According to DFT-r2SCAN, the C54 TiSi2(001) / 2.6 O atoms per nm² / bcc Mo(110) junction (lowermost crystal listed first, lattice-matched at 4:11 surface cells with up to 2% strain, close-packed rows rotated in plane by 13° from the preceding crystal's, axes a, b, c in order of increasing length) (remark: an idealized interface) has an areal Bader charge density of the O of -4.1 e/nm².
According to DFT-r2SCAN, the fcc Ir(111) / 27.8 O atoms per nm² / fcc Ir(111) junction (listed from the bottom up, close-packed rows parallel, the two leads twinned) (remark: an idealized interface) has an areal Bader charge density of the O of -24.0 e/nm².
At the DFT-r2SCAN level, the hcp Ru(0001)/45.6 O atoms per nm²/hcp Ru(0001) junction (stacking from bottom to top, close-packed rows parallel) (remark: an idealized interface; a lower structure may exist) shows an areal Bader charge density of the O of -43.0 e/nm².
At the DFT-r2SCAN level, the Cu-Cu contact between fcc (001) faces with interfacial O at 7 at/nm² (stacking from bottom to top, close-packed rows parallel) (remark: an idealized interface) shows an areal Bader charge density of the O of -7.9 e/nm².
At the DFT-r2SCAN level, the bcc Mo(110) / 3.5 O atoms per nm² / bcc W(110) junction (listed from the bottom up, strained by up to 0.3%, close-packed rows parallel) (remark: an idealized interface) shows an areal Bader charge density of the O of -4.2 e/nm².
At the DFT-r2SCAN level, the O-decorated interface (2.6 O/nm²) between two B20 CoSi(001) crystals (stacking from bottom to top, close-packed rows parallel) (remark: an idealized interface) shows an areal Bader charge density of the O of -4.3 e/nm².
According to DFT-r2SCAN, the CsCl-type NiAl(110) / 27.6 O atoms per nm² / CsCl-type NiAl(110) junction (listed from the bottom up, close-packed rows parallel) (remark: an idealized interface; a lower structure may exist) has an areal Bader charge density of the O of -48.2 e/nm².
At the DFT-r2SCAN level, 3.2 O atoms per nm² between two CsCl-type RhAl(110) crystals (stacking from bottom to top, close-packed rows parallel) (remark: an idealized interface) shows an areal Bader charge density of the O of -5.2 e/nm².
According to DFT-r2SCAN, the BCC Mo(110)/FCC Cu(111) contact with 28.4 × 10¹⁴ atoms/cm² of interfacial oxygen (from bottom to top, interface supercell of 11:14 surface cells, strain no more than 1.7%, close-packed rows 4° off those of the crystal before) (remark: an idealized interface) has an areal Bader charge density of the O of -30.9 e/nm².